According to PBE, NaCa₄AsO₃ (P6̄m2, No. 187) has a formation energy from the elements of -1.86 eV atom⁻¹.
According to PBE+D3(BJ), NaGe₂ (P3̄m1, No. 164) (at the lattice parameters of SrGe₂) has an electronic density of states near the Fermi level (within about 0.2 eV) of 0.475 states/eV per atom and a mean magnitude of the group velocity on the Fermi surface of 4.978 10⁵ m/s.
According to PBEsol, SrGa₂ (P6/mmm, No. 191) has an atomic volume of 25.3 Å³/atom.
At the PBE level, HfVS₄ (P3̄m1, No. 164) (-2% equibiaxial strain in (0001)) shows a calculated energy gap of 0.00 eV.
At the r2SCAN level, BaPbHfZrO6 (Pmmm) (+1% uniaxial strain along [010]) shows an a-axis lattice constant of 4.163 Å, a length of lattice vector b of 5.953 Å, a c of 5.873 Å, a ρ of 8.103 g/cc, a mean nearest-neighbour distance of 2.253 Å and a shortest Pb–neighbor distance in the first coordination shell of 2.937 Å.
According to HSE06, WMoO6 (Pmm2) (+1.5% biaxial strain in the (010) plane) has a calculated direct gap E_g,dir of 1.846 eV.
At the SevenNet-0 (machine-learned potential) level, InGaPAs (R3m, No. 160) shows a formation energy from the elements of -0.26 eV atom⁻¹.
At the PBE level, InMnO₃ (P6₃/mmc, No. 194) shows an atomic volume of 12.0 Å³/atom.